Calculated properties

Within HSE06 on r2SCAN+rVV10 geometries, a free-standing (100) slab of nonpolar orthorhombic (Pbcn) Hf₀.₅Zr₀.₅O₂ with 6 cation layers (indexed on a 4.9 × 5.7 × 5.2 Å cell, Hf and Zr in alternate planes, bare) (remark: not checked against measurements; it may have no barrier to the lower form; only metastable) is found to have a surface energy (mean of both faces) of 1.9 J/m2, an energy relative to the bulk monoclinic (P21/c) phase of 664.3 meV per cation and a magnitude of the difference between its faces' vacuum levels of 0.00 eV.